First-principles data

Compound & Space group & Case & Method & Remark & Result \\
\hline
Zr4BTe4 & C2/m & Se substituting for Te (4-fold site), 1 in 12 & HSE06 & - & DOS within ~0.4 eV of E$_F$ 0.264 states/eV per atom \\
Mg5Ag5Zn2 & C2/m & Sn substituting for Zn, 1 in 6 & SOGGA11 & - & DOS within ~0.4 eV of E$_F$ 0.320 states/eV per atom \\
ScSbS & P4/nmm, No. 129 & - & LAK & doubtful & DOS within ~0.4 eV of E$_F$ 0.052 states/eV per atom \\
BaCaRu$_3$O$_{10}$ & Cm, No. 8 & - & LDA & - & DOS within ~0.4 eV of E$_F$ 0.631 states/eV per atom; max. atomic spin moment m$_s$ 0.001 μ_B \\
zirconium(IV) telluride (ZrTe$_2$) & C2/m, No. 12 & bromine atom occupying a tellurium lattice site, 1 out of 24 & r2SCAN+D3(BJ) & - & DOS within ~0.4 eV of E$_F$ 0.275 states/eV per atom \\
elemental rhodium (Rh) & - & - & HSE06 & - & DOS within ~0.4 eV of E$_F$ 0.955 states/eV per atom \\
WMo$_2$CrN$_4$ & P3m1, No. 156 & - & HSE06 & - & DOS within ~0.4 eV of E$_F$ 0.314 states/eV per atom \\
AgAl$_4$ & I4/mmm, No. 139 & - & vdW-DF2 & doubtful & DOS within ~0.4 eV of E$_F$ 0.371 states/eV per atom \\
anti-rutile dititanium nitride & - & neutral nitrogen vacancy defect, supercell of 24 atoms & LDA & - & DOS within ~0.4 eV of E$_F$ 0.639 states/eV per atom \\
PdNi$_7$ & Fm$\bar{3}$m, No. 225 & neutral nickel vacancy defect (next to 12 Ni), supercell of 32 atoms & r2SCAN & - & DOS within ~0.4 eV of E$_F$ 1.126 states/eV per atom; spin polarization near the Fermi level -73.34 %; total magnetic moment per cell 22.4 μ_B; max. atomic spin moment m$_s$ 0.906 μ_B \\
La$_2$Ni$_4$AlP$_3$ & P$\bar{4}$m2, No. 115 & mercury atom occupying an aluminum lattice site, 1 out of 4 & PBEsol & - & DOS within ~0.4 eV of E$_F$ 0.574 states/eV per atom \\
Ni$_4$Pd$_2$InSn & Amm2, No. 38 & - & r2SCAN & - & DOS within ~0.4 eV of E$_F$ 0.976 states/eV per atom \\
Sn$_4$S$_3$Se$_2$Te$_3$ & P3m1, No. 156 & neutral sulfur on the tin site (site 2 of 4), supercell of 36 atoms & r2SCAN+D3(BJ) & - & DOS within ~0.4 eV of E$_F$ 0.179 states/eV per atom \\
LaMn3Ge2 & P63/mmc & Cu substituting for Mn (7-fold site), 4.17% Cu & PBEsol & doubtful: the cells may differ in a second way, such as a distortion that only some of them made, so their differences needn't come from the stated change & DOS within ~0.4 eV of E$_F$ 0.834 states/eV per atom; spin polarization near the Fermi level -0.06 %; total magnetic moment per cell 29.57 μ_B; max. atomic spin moment m$_s$ 2.554 μ_B \\
Nb5Mo4Al & P4/mmm & neutral C interstitial, 40-atom cell & N12 & - & DOS within ~0.4 eV of E$_F$ 0.722 states/eV per atom \\
VMoP2 & P-3m1 & neutral P-on-Mo antisite, 36-atom cell & TASK & - & DOS within ~0.4 eV of E$_F$ 0.455 states/eV per atom \\
Co3PtAl4 & R3 & - & HSE06 & - & DOS within ~0.4 eV of E$_F$ 0.169 states/eV per atom; spin polarization near the Fermi level 25.03 %; max. atomic spin moment m$_s$ 1.785 μ_B \\
HfZrCrMn3 & R3m & - & LDA & - & DOS within ~0.4 eV of E$_F$ 1.199 states/eV per atom; spin polarization near the Fermi level 11.16 %; max. atomic spin moment m$_s$ 0.595 μ_B \\
NiCu6Zn & P4/mmm & neutral Ni-on-Zn antisite, 32-atom cell & r2SCAN & - & DOS within ~0.4 eV of E$_F$ 0.357 states/eV per atom \\
Ti$_{11}$Sb$_5$ & C2, No. 5 & - & TM & - & DOS within ~0.4 eV of E$_F$ 1.029 states/eV per atom \\
delta3-molybdenum mononitride & - & lanthanum atom occupying a molybdenum lattice site (site 1 of 2), 1 out of 16 & PBEsol & - & DOS within ~0.4 eV of E$_F$ 0.461 states/eV per atom \\
Ag$_5$ZnSb & P4/mmm, No. 123 & - & MGGAC & - & DOS within ~0.4 eV of E$_F$ 0.351 states/eV per atom \\
Hf4PtSe6Te4 & P3m1 & P substituting for Te (site 4 of 4), 25% P & LDA & - & DOS within ~0.4 eV of E$_F$ 0.307 states/eV per atom \\
Ag$_2$GaS$_3$ & Cc, No. 9 & selenium atom occupying a sulfur lattice site (site 3 of 3), 1 out of 24 & HSEsol & - & DOS within ~0.4 eV of E$_F$ 0.406 states/eV per atom \\
HfZrSnN & P$\bar{6}$m2, No. 187 & neutral hafnium vacancy defect, supercell of 32 atoms & HSE06 & - & DOS within ~0.4 eV of E$_F$ 0.335 states/eV per atom \\
Ni$_5$InP & P4/mmm, No. 123 & sulfur atom occupying a phosphorus lattice site, 1 out of 4 & HSE06 & - & DOS within ~0.4 eV of E$_F$ 0.223 states/eV per atom \\
ordered Sn$_{0.4}$Ge$_{0.6}$ & Cm, No. 8 & manganese atom occupying a tin lattice site (next to 3 Ge and 1 Sn), 1 out of 12 & LDA & - & DOS within ~0.4 eV of E$_F$ 0.193 states/eV per atom; spin polarization near the Fermi level 26.93 %; total magnetic moment per cell 3.662 μ_B; max. atomic spin moment m$_s$ 4.089 μ_B \\
marcasite-type ruthenium dinitride & - & - & PBEsol & - & DOS within ~0.4 eV of E$_F$ 0.482 states/eV per atom \\
ordered PuAs$_{0.75}$P$_{0.25}$ & Pm$\bar{3}$m, No. 221 & zinc atom occupying a phosphorus lattice site, 1 out of 4 & r2SCAN & doubtful: the cell isn't fully relaxed & DOS within ~0.4 eV of E$_F$ 1.311 states/eV per atom; spin polarization near the Fermi level 96.52 %; total magnetic moment per cell 82.98 μ_B; max. atomic spin moment m$_s$ 4.810 μ_B \\
melilite-type Eu$_2$MgSi$_2$O$_7$ & - & lanthanum atom occupying a europium lattice site, 1 out of 8 & HSE06 & - & DOS within ~0.4 eV of E$_F$ 0.018 states/eV per atom; total magnetic moment per cell 50 μ_B; max. atomic spin moment m$_s$ 6.894 μ_B \\
CaCu$_4$In$_8$ & C2/m, No. 12 & - & BEEF-vdW & - & DOS within ~0.4 eV of E$_F$ 0.343 states/eV per atom \\
GeSi3C3Sn & P3m1 & neutral Sn vacancy (site 1 of 2), 48-atom cell & r2SCAN & - & DOS within ~0.4 eV of E$_F$ 0.138 states/eV per atom \\